Calculated properties

B2 AuMg [Pm-3m], +1.5% biaxial strain in the (001) plane
functional: SOGGA
mean density of states in a window of roughly ±0.2 eV centred on E$_F$: 0.280 states/eV per atom
average v$_F$: 13.40 10⁵ m/s
strain energy E$_s$: 0.886 meV atom⁻¹
avg. in-plane stress (+ = tension): 0.868 GPa

orthorhombic Ni$_2$ZnCa$_2$ [Immm], -0.8% biaxial strain in the (100) plane
functional: PBEsol
volume per atom: 18 Å³ per atom